DFT results

At the DFT-r2SCAN level, a Zn atom (bonded to 4 O; 3.59 Å from the defect) at an O vacancy holding two H (charge +2; as one H on metal and a hydroxyl; the missing O was bonded to 1 In and 3 Zn; nearest metals Zn at 2.0 Å, Zn at 2.0 Å, In at 2.1 Å, Zn at 2.4 Å and Zn at 3.6 Å) in amorphous In-Ga-Zn oxide (In:Ga:Zn = 1:1:2) (remark: not checked against measurements; a learned potential made the glass; without the cell's charged background, about 0.2 eV higher per unit of positive charge; with the core hole its sign may differ) shows an initial-state Zn 1s core-level shift (CLS) from the mean Zn binding energy in the defect-free film of -0.13 eV and an initial-state chemical shift of the Zn 1s XPS binding energy from the same atom's defect-free value of 0.07 eV.
According to r²SCAN with HSE06 band edges + a polaron self-interaction correction, the H_O defect in B-tantalum pentoxide (on the 8f site with 2 Ta neighbours at a mean 1.92 Å) (remark: such peaks were too low in GaN; this method missed its lab check on levels) has a photoluminescence peak energy for radiative recombination of a valence-band hole with the defect in charge state 0 of 3.52 eV.
According to DFT-r2SCAN, an O atom (bonded to 2 In and 1 Zn; 3.64 Å from the defect) at an O vacancy (charge +2; the missing O was bonded to 2 Ga and 1 Zn; nearest metals Ga at 1.9 Å, Ga at 2.0 Å, Zn at 2.7 Å, Zn at 2.8 Å and Zn at 3.2 Å) in amorphous InGaZnO₄ quenched at 3 K/ps (remark: not checked against measurements; a learned potential made the glass; without the cell's charged background, about 0.2 eV higher per unit of positive charge; with the core hole its sign may differ) has an initial-state O 1s core-level shift (CLS) from the mean O binding energy in the defect-free film of -0.30 eV and an initial-state chemical shift of the O 1s XPS binding energy from the same atom's defect-free value of 0.36 eV.
At the DFT-r2SCAN level, Ge at the bcc Mo Σ13 (431)[1̄11] symmetric tilt boundary (substituting for Mo 2.3 Å from the boundary plane, one solute atom per 1.01 nm²) (remark: this method missed its lab check) shows a segregation energy ΔE_seg from a bulk Mo substitutional site (negative if bound) of -0.32 eV.
At the DFT-r2SCAN level, an O-vacancy defect close to the Al₂O₃-on-GaAs(001) interface (GaAs termination: As) (1.8 Å into the amorphous Al2O3 from interface 1, the upper As-terminated (001) face of GaAs against Al2O3, total charge +1, reaction: H in the O vacancy → the vacancy + H on a nearby anion) (remark: one path at one site in one model; not checked against measurements) shows a forward activation energy of 2.01 eV, an E_a,rev of 0.81 eV and an energy of the final state relative to the initial state of 1.19 eV.
According to PBEsol ΔSCF on r²SCAN+rVV10 geometries, a surface Si atom (bonded to 3 Si, and to N of the adsorbate; 0.4 Å below the adsorbate-free surface's top heavy atom) beside intact adsorbed HNEt2 on bare Si(100), with buckled dimers (p(2×2)) (coverage 0.85 per nm²) has a Si 2p3/2 core ionization energy (relative to the vacuum level of the surface with no adsorbate, calibrated using one experimental peak) of 104.99 eV and a binding energy offset of the silicon 2p3/2 photoemission peak from the substrate's own peak of 0.65 eV.
At the harmonic transition-state theory on RPBE//rev-vdW-DF2 level, the reaction Mo((CH3)3CN)2(N(CH3)2)2(NH)* → Mo((CH3)3CN)2(N(CH3)2)2* + NH* on Mo/N-terminated β-Mo2N(001) shows a log10 k_f(200 °C) in s⁻¹ of 8.4, a log10 k_f(300 °C) in s⁻¹ of 9.3, a log10 k_f(400 °C) in s⁻¹ of 9.9 and a log10(k_rev/s⁻¹) at 300 °C, per site at unit coverages of 2.8.
According to DFT-r2SCAN, the polar Pca2₁ phase of HfO₂ with 12.5 cat.% Dy and compensating vacancies on 3.12% of O sites (stress-free, one quasi-random Hf28Dy4O62 cell, uniform polarization reversal with the polar and spacer layers swapping roles) (remark: not checked against measurements) has a polarization reversal barrier of 49.7 meV per formula unit, a ΔE(reversed − initial), same dopant site occupancy of 40.9 meV per formula unit and a switched charge density along c divided by two (P_s) of 41.5 μC cm⁻².
According to HSE06 + transition-state theory with a kT/h prefactor, an O vacancy near the interface of amorphous HfO2 on amorphous InGa3Zn2O8 (1.0 Å into the amorphous HfO2 from interface 1, total charge +1, reaction: H in the O vacancy → the vacancy + H on a nearby anion) (remark: one path at one site in one model; the products have a lower arrangement; not checked against measurements) has a log10(k_reverse [s⁻¹]) at 125 °C, incl. ZPE of 7.1 and a log10(k_reverse [s⁻¹]) at 400 °C, incl. ZPE of 9.7.
At the r²SCAN + T-matrix and Boltzmann transport level, the F_O defect in bromellite (beryllium oxide) (charge +1, no free-carrier scattering, 1e20 defects/cm³, averaged over directions) (remark: this method missed its lab check on dopants that give free carriers) shows a lattice thermal conductivity at 300 K with defect scattering from the mass difference only of 343 W/m·K.
According to a mean-field microkinetic model on optB88-vdW//rev-vdW-DF2 (worse than guessing on published processes), the thermal ALD process for WSi₂ with WBr₅ as the first precursor and SiH₃N(CH₃)₂ as the second reactant on Si-terminated tetragonal WSi₂(112) (doses: 10 Pa for 2 s then 100 Pa for 10 s, with 5 s purges) (remark: this model missed its lab check; growth from the precursor alone may be false; some by-products' volatility is assumed; saturation is unsure, as dense layers rebuild the surface; a dose's limit may be the assumed depth at some temperatures) has a highest temperature of the ALD window, scanned from 50 to 400 °C of 375 °C.
According to ωB97M-V//ωB97X-D3(BJ), electron-impact ion-pair formation of Nb⁺ and F⁻ from gas-phase NbF (remark: not checked against measurements; an atom's spin-orbit lowering may be too small) has a 0 K thermochemical limit for the reaction of 9.13 eV.
At the transition-state theory on RPBE with r²SCAN+rVV10's prefactor level, Ir/Ir(111), single adatom at an A-type step with alternating Ir and Si edge atoms (remark: the same calculation in r2SCAN+rVV10 missed its lab check on barriers; the added element's arrangement is assumed; the prefactor is assumed, and may be tenfold off; only a scale, as the barrier is under 3 kT) shows a rate constant k(100 °C) per path for descent of the step by the exchange mechanism of 1.8e+11 s⁻¹, a rate constant k(250 °C) per path for descent of the step by the exchange mechanism of 4.1e+11 s⁻¹ and a rate constant k(400 °C) per path for descent of the step by the exchange mechanism of 6.5e+11 s⁻¹.
According to RPBE//rev-vdW-DF2, the reaction Ru(C2H5)Cp(CO)2* + O* → Ru(C2H5)Cp(CO)* + CO2* on Ru(0001) (remark: this method puts whole depositions too far uphill) has a reaction energy at infinite separation of the adsorbed species of 0.78 eV.
According to DD-r²SCAN + one-dimensional multiphonon theory with HSE06 coupling, the Feᵢ defect in β-silicon nitride [P6₃/m] (net spin 2 μB at charge -2 and 1 μB at charge -3) (remark: the same atoms are lower as another defect; may be a broken-symmetry spin state; the carrier changes its orbital on the way; from an extrapolated curve; the repulsion is overstated; such values missed their lab check badly, and real capture can be far faster) has an electron capture cross-section σ_n at 300 K via direct multiphonon emission, defect charge q = -2 before capture of 1.7e-20 cm².
At the transition-state theory on r²SCAN+rVV10 level, the reaction Ru(tmm)(CO)3 → Ru(tmm)(CO)2* + CO (Ru(tmm)(CO)3 = tricarbonyl(trimethylenemethane)ruthenium) at a full inhibitor layer of 3-hexyne (bound by hexyne + H* → C6H11*; 2.8 per nm²), less one molecule per cell, on Cu2O(100) with 5.6 bridging OH per nm² (a model of copper's native oxide) (1.43 nm² cell, gas at 10 Pa) (remark: not checked against measurements; with estimated vibrations) shows a log10(net TOF / s⁻¹) at 150 °C, without competing reactions of -13.3, a log10(net TOF / s⁻¹) at 250 °C, without competing reactions of -11.0 and a log10(net TOF / s⁻¹) at 350 °C, without competing reactions of -9.5.
According to r²SCAN+rVV10, antipolar orthorhombic Pbca Hf₀.₅Zr₀.₅O₂ with a lead cation fraction of 9.38% and a compensating oxygen-vacancy concentration of 4.69% of O sites (stress-free, one quasi-random Zr15Hf14Pb3O61 cell) (remark: not checked against measurements) has a ΔE relative to the polar Pca2_1 phase of -11.2 meV per formula unit.
At the DFT-r2SCAN level, interstitial C in C54 TiSi2 [Fddd] (in the lowest form on its migration path) (remark: a rival form or path lies close; not checked against measurements) shows a defect relaxation volume of 2.1 Å3.
According to vdW-DF2, Ge(OMe)4 adsorbed on bare Cu(111) (coverage 1.14 per nm², reacted: split into GeC3H9O3 (on Cu) and CH3O (on Cu), 1 Ge-O bond opened) (remark: the same calculation in r2SCAN+rVV10 missed its lab check; other products may be lower) has a reactive adsorption energy from the gas (negative if exothermic) of -1.40 eV.
According to PBE0-D3(BJ)//ωB97X-D3(BJ), Ag–OH bond cleavage in gas-phase Ag(OH) (remark: not checked against measurements) has a bond dissociation energy (BDE) at 0 K of 2.19 eV.
According to transition-state theory on r²SCAN+rVV10, the reaction Si-CH3 + H2O → Si-OH + CH4 of one molecule with one Si-CH3 bond in organosilicate glass (SiCOH) with one methyl group to each Si (modelled as Si22C22O33H66) (at one 1.83 Å bond picked for a low product, with the attacked Si bonded to 3 O and 1 C, and the leaving C to 3 H and 1 Si at angles of 108°, 111° and 113° to the bond) (remark: not checked against measurements; the glass is a bond-switching model; may be several orders of magnitude too high; no tunnelling or back reaction) has a log10 of the rate constant in s⁻¹ from the pre-reaction complex at 25 °C of -19.0 and a log₁₀ of the pseudo-first-order rate constant per bond in s⁻¹, in equilibrium with gas at 1 bar and 25 °C of -26.0.
At the ωB97X-D3(BJ) level, gaseous PO(OH)⁻ (doublet, anion of: hydroxooxophosphorus) shows a smallest phosphorus–oxygen internuclear separation (central atom to ligand) of 1.531 Å, a largest P–O separation between centre and ligand of 1.722 Å and a θ(O–P–O) of 104 °.
At the PBE0-D3(BJ)//ωB97X-D3(BJ) level, an intermediate in the gas-phase ligand metathesis ZrF₄ + Al(CH₃)₃ → Zr(CH₃)F₃ + Al(CH₃)₂F (singlet, with both the old and the new bonds) (remark: not checked against measurements) shows a ΔH(298 K) relative to separated reactants of -85.7 kJ mol⁻¹.
According to transition-state theory on ωB97M-V//r²SCAN+rVV10, the reaction C5H9O2* + H2O → tBuCOOH + OH* at a full inhibitor layer of pivalic acid (bound by tBuCOOH + OH* → C5H9O2* + H2O; 2.8 per nm²) on amorphous SiO2 with 4.1 OH per nm² (1.45 nm² cell, gas at 10 Pa) (remark: r2SCAN+rVV10 missed its lab check on layers' densities and losses; a higher saddle may lie on the way; one patch of a glass that a learned potential made; the loss may only thin the layer; the slab has a lower form) has a log10(net TOF / s⁻¹) at 150 °C, without competing reactions of -4.9, a log10(net TOF / s⁻¹) at 250 °C, without competing reactions of -3.9, a log10(net TOF / s⁻¹) at 350 °C, without competing reactions of -3.2 and a log10(net TOF / s⁻¹) at 450 °C, without competing reactions of -2.7.
According to r²SCAN on r²SCAN+rVV10 geometries, Ti in place of Zr at the 180° domain wall on (010) in polar orthorhombic (Pca21) ZrO2 (with the tetragonal pattern kept and the polar layers in register, charge 0, defect at (0, 0, 0) of the non-polar parent's cell, one defect per 54 Å² of wall) (remark: not checked against measurements) has a defect binding energy at the domain wall, where positive values favor binding of 0.189 eV and a defect energy offset between the two domains, magnitude of 0.002 eV.
At the r²SCAN+rVV10 level, SiMeCl3 adsorbed on bare cubic TaN(100), distorted (coverage 0.65 per nm², intact) (remark: the thin slab distorts; the surface is metastable, as it has a lower form; at best metastable, as a reacted form is lower in r2SCAN+rVV10) shows a shortest adsorbate–surface Cl–Ta distance of 2.56 Å, a shortest adsorbate–surface Si–N distance of 1.74 Å, a largest change in d(Si–Cl) from the free to the adsorbed molecule of 0.325 Å, a largest change in d(Si–C) from the free to the adsorbed molecule of 0.021 Å and a largest change in d(C–H) from the free to the adsorbed molecule of 0.003 Å.
At the DFT-r2SCAN level, the Taᵢ defect in 4H-silicon carbide (in its lowest form at each charge) (remark: not checked against measurements) shows a min eig(P_ij), elastic dipole tensor, q = +3, E_F − E_VBM = 0 (positive for expansion) of 24.6 eV, a second-largest principal value of the elastic dipole tensor P_ij at q = +3 with the Fermi level at the valence band edge (positive sign for expansion) of 27.1 eV and a maximum principal elastic dipole, charge +3, E_F − E_VBM = 0 (positive for expansion) of 28.0 eV.
At the transition-state theory on r²SCAN+rVV10 level, 2,2,6,6-tetramethyl-3,5-heptanedione (enol) adsorbed on clean W(110) surface (1.48 nm² cell, gas at 10 Pa) shows a log10 of the equilibrium fractional coverage by the intact molecule at 250 °C, ignoring reactions of 0.0.
According to a collision-limit estimate on r²SCAN-D4//PBE0-D3(BJ), the gas-phase reaction Ir(hfac)(CO)2 → Ir(hfac)(CO) + CO (hfac: hexafluoroacetylacetonato) (remark: not checked against measurements) has an upper-limit estimate of log10(k_∞ / s⁻¹) at T = 200 °C of -15.8, an upper-limit estimate of log10(k_∞ / s⁻¹) at T = 300 °C of -9.8 and an upper-limit estimate of log10(k_∞ / s⁻¹) at T = 400 °C of -5.6.
At the scalar-relativistic LDA level, a pair of neutral Ni and Ga atoms in vacuum (lowest electronic state found, relative to the separate atoms) (remark: not checked against measurements) shows an interaction energy at a separation of 0.6 Å of 729.7 eV, an interaction energy at a separation of 0.7 Å of 429.2 eV, an interaction energy at a separation of 0.8 Å of 255.0 eV, an interaction energy at a separation of 0.9 Å of 152.5 eV, an interaction energy at a separation of 1 Å of 91.86 eV and an interaction energy at a separation of 1.1 Å of 54.26 eV.
According to rev-vdW-DF2, the reaction Mo((CH3)3CN)2(N(CH3)2)2(g) + 2 SiH4(g) → MoSi2(s) + (CH3)3CNH2(g) + CH3C(CH2)CH3(g) + 2 CH3NCH2(g) + 3 H2(g) + NH3(g) (remark: this method missed its lab check, putting depositions too far uphill) has a reaction energy from total electronic energies of -0.22 eV, a thermodynamic driving force as ΔG of reaction at 200 °C, each gas at 1 bar of -3.63 eV, a thermodynamic driving force as ΔG of reaction at 300 °C, each gas at 1 bar of -4.31 eV and a thermodynamic driving force as ΔG of reaction at 400 °C, each gas at 1 bar of -4.99 eV.
According to r²SCAN with spin–orbit coupling + Boltzmann transport with a constant relaxation time, PdBi [Cmc2₁] (r2SCAN structure, axes b < a < c) (remark: the same calculation in r2SCAN missed its lab check on Hall coefficients for a constant mean free path) has an ordinary low-field Hall coefficient R_H for B ∥ a at 295 K (negative for electrons) of 0.498 ×10⁻¹⁰ m³/C, an ordinary Hall coefficient R_0 at 295 K in a weak field parallel to b (negative for electron-like carriers) of 2.14 ×10⁻¹⁰ m³/C, a normal Hall coefficient at 295 K in a weak magnetic field parallel to c (negative for n-type conduction) of 4.12 ×10⁻¹⁰ m³/C and a directional mean of the ordinary Hall coefficient for ω_cτ ≪ 1 at 295 K (R_H < 0 for electrons) of 2.25 ×10⁻¹⁰ m³/C.